At the PBE level, monoclinic HfZrTi2Si4 in Pm (uniaxial strain ε = +3% along [001]) shows a longest distance from Hf to its first shell of neighbours of 2.879 Å and a mean transverse strain of -0.832 %.
At the SevenNet-l3i5 (machine-learned potential) level, tetragonal La2ZnSiO6 in P4/mmm shows an energy of formation of -2.72 eV/atom.